Computed values

Q: What does r2SCAN+U give for KFeP2O7 (space group P21/c)?
A: The calculated electronic band gap is 2.88 eV.